DFT results

r2SCAN+SOC gives a (110)-oriented tetragonal AgPt surface [P4/nmm] (7.9 Å film) a calculated bandgap energy of 0.00 eV.
r2SCAN gives Zn substituting for Cd (site 4 of 6) in Cd6HgSe7 [R3m] (1 in 18) a substitutional energy of -0.07 eV.
rev-vdW-DF2 predicts that IrSn2Pb2 [Pnc2] has a DOS within ~0.4 eV of EF of 0.441 states/eV per atom.
MACE-MPA-0 (machine-learned potential) predicts that a (100)-oriented tetragonal ScLa2Te2S2 surface [I4/mmm] (7.2 Å film) has a γ_surf of 0.45 J/m2.
r2SCAN+SOC gives a neutral H interstitial in SrAuZnGa2 [I-4m2] (25-atom cell) a DOS within ~0.4 eV of EF of 0.377 states/eV per atom.
MACE-MPA-0 (machine-learned potential) gives tetragonal RuSrGe3 [I4mm] a lowest zone-center optical phonon frequency (negative if imaginary) of 92.07 cm^-1.
PBEsol+SOC gives a (11-20)-oriented rhombohedral GdBaO2 surface [R-3m] (5.3 Å film) a γ_surf of 1.16 J/m2.
optB88-vdW gives a neutral Te-on-Se antisite in SnGeSeTe [R3m] (28-atom cell, from the pure elements) (remark: doubtful: it includes the strain energy of another functional's geometry) an energy of formation of 0.58 eV.
TASK gives a (11-20)-oriented hexagonal Li2Ba2SbBi surface [P-6m2] (4.9 Å film) an ionisation energy of 2.43 eV.
vdW-DF3-opt2 predicts that the (100) surface of SrZn2Al5 [Immm] (10.4 Å film) has a WF of 3.92 eV.
PBEsol gives neutral copper on the nickel site in orthorhombic Al4CuNiCo2 [Amm2] (32-atom cell) a DOS within ~0.4 eV of EF of 0.475 states/eV per atom.
r2SCAN+SOC gives orthorhombic In6Mg2Sr [Immm] a DOS within ~0.2 eV of EF of 0.324 states/eV per atom.
HSE12s predicts that a sheet of rhombohedral yttrium(III) iodide [R-3] (2 layers) has a calculated direct band gap of 4.118 eV.
SCAN gives trigonal ordered Hf0.5Ti0.5Br3 [P-31m] (remark: doubtful) a maximum atom-resolved spin moment of 0.943 μB.
r2SCAN+rVV10 gives a substitutional lutetium impurity at the scandium site in hexagonal ScCaB4 [P6/mmm] (1 in 4) a DOS within ~0.4 eV of EF of 0.219 states/eV per atom.
SG4 gives a (001)-oriented monoclinic Pt2La5 surface [C2/c] (10.8 Å film) a DOS within ~0.2 eV of EF of 1.316 states/eV per atom.
r2SCAN+D3(BJ)-ATM predicts that tetragonal Au4Ta [I4/mmm] has a DOS within ~0.4 eV of EF of 0.419 states/eV per atom.
HSE12 gives K2NiF4-type C2S [I4/mmm] a calculated largest spacing between adjacent energy levels near the Fermi level of 6.682 eV and a calculated HOMO-LUMO energy gap ΔEHL of 6.682 eV.
PBEsol predicts that a (10-10)-oriented hexagonal CrTiAs surface [P-62m] (17.0 Å film) has a magnetic moment per atom of 0.19 μB/atom.
HSE06 predicts that hexagonal ZnNiCe [P-62m] has a DOS within ~0.2 eV of EF of 0.841 states/eV per atom.
PBEsol predicts that rhombohedral CrSc3S6 [R-3] has a C13 of 44.44 GPa, a C33 of 118.6 GPa, a C44 of 51.22 GPa, a maximum atom-resolved spin moment of 2.596 μB and an isotropic Poisson ratio (VRH) of 0.230.
r2SCAN gives the (110) surface of PuTe [Fm-3m] (4.3 Å film) a WF of 3.17 eV.
PBEsol gives a neutral cadmium vacancy in tetragonal FeCd4OSe4 [I-4] (30-atom cell) a DOS within ~0.4 eV of EF of 0.319 states/eV per atom, a spin polarization around the Fermi energy of -70.33 %, a total magnetic moment per cell of 14.01 μB and a maximum atom-resolved spin moment of 3.410 μB.
HSE06 gives a substitutional nickel impurity at the iron site in triclinic FeCuCl3Br [P1] (1 in 4) a calculated largest spacing between adjacent energy levels near the Fermi level of 1.111 eV, a calculated HOMO-LUMO energy gap ΔEHL of 1.111 eV, a total magnetic moment per cell of 2 μB and a maximum atom-resolved spin moment of 3.966 μB.